ZnFe2F6 [P42/mnm]
functional: r2SCAN+U
average spin moment per Fe atom including induced moments: 4 Bohr magnetons

o-DyMnO3
functional: r2SCAN+U
average spin moment per Mn atom including induced moments: 4 Bohr magnetons

Pd2Pt3Ag [#164]
functional: DFT (r2SCAN)
average spin moment per Pd atom including induced moments: 0.50 Bohr magnetons

hexagonal perovskite Ba3MgRu2O9
functional: DFT (r2SCAN)
remark: With all its spins parallel, the crystal lies 276 meV per spin above this order in r2SCAN, which is far more than in the model. So its spins don't follow the model, and none of these values can be relied on
average spin moment per Ru atom including induced moments: 2.75 Bohr magnetons

FrGdSe2 [R-3m]
functional: r2SCAN+rVV10
average spin moment per Gd atom including induced moments: 7 Bohr magnetons

FeSnSbO6 [#102]
functional: r2SCAN+U
average spin moment per Fe atom including induced moments: 5 Bohr magnetons

NiSbO2Cl [#11]
functional: r2SCAN+U+rVV10
average spin moment per Ni atom including induced moments: 2 Bohr magnetons

Sn3MoF9 [Cc]
functional: r2SCAN+U
average spin moment per Mo atom including induced moments: 3 Bohr magnetons